{"compound": "MoRhPdPt", "space_group": "P4mm, No. 99", "method": "r²SCAN", "Vzz(Pt) [×10²¹ V/m²]": 4.51, "electric field gradient asymmetry η at the platinum nucleus": 0.00}
{"compound": "Sr5SbP2", "space_group": "I4/mcm, No. 140", "method": "r2SCAN+rVV10", "V/N [Å3/atom]": 31.9}
{"compound": "MoPt6Ag", "space_group": "P4/mmm, No. 123", "method": "r²SCAN", "shear modulus [GPa]": 87.0, "Young's modulus (Y) [GPa]": 234, "Poisson ratio (ν)": 0.34, "density [g cm⁻³]": 18.5, "bulk modulus −V(∂P/∂V) [GPa]": 248, "universal anisotropy": 0.29}
{"compound": "SrZrGe2O7", "space_group": "C2", "method": "r²SCAN", "u_rms(Ge) along a at 298 K [angstrom]": 0.066, "square root of the b-axis mean-square displacement of Ge at 298 K [angstrom]": 0.070, "u_rms,∥c(Ge, 298 K) [angstrom]": 0.066, "u_rms(O) along a at 298 K [angstrom]": 0.095, "square root of the b-axis mean-square displacement of O at 298 K [angstrom]": 0.091, "u_rms,∥c(O, 298 K) [angstrom]": 0.099}